Simulation summary

1. Ga7As4Sb3 [R3m], at 2 GPa: GGA-PBEsol lowest zone-center optical phonon frequency (negative if imaginary) 28.64 1/cm
2. BeAuVO4 [#82], cell parameters taken from BeAgVO4: r²SCAN+D3(BJ) lowest zone-center optical phonon frequency (negative if imaginary) -60.78 1/cm